Calculated properties

Q: What does DD-PBE0 on HSE06 geometries give for O-site P (PO) in InGaZnO₄ (indium gallium zinc oxide) (P2/m) (Ga and Zn ordered in rows, charge 0, spin 1/2, on the O site with 2 Ga and 2 Zn at a mean 2.03 Å, about Cs symmetry) (remark: this charge is never the stable one)?
A: The net spin on all the Ga atoms is 0.01 electrons, the net spin on all the In atoms is 0.00 electrons, the net spin on all the O atoms is 0.31 electrons, the net spin on all the P atoms is 0.58 electrons and the net spin on all the Zn atoms is 0.10 electrons.

Q: What does HSE06 give for Ga-site Sb (SbGa) in wurtzite gallium(III) nitride (charge +1, spin 1/2, about C3v symmetry)?
A: The net spin on all the Ga atoms is 0.06 electrons, the net spin on all the N atoms is 0.75 electrons and the net spin on all the Sb atoms is 0.19 electrons.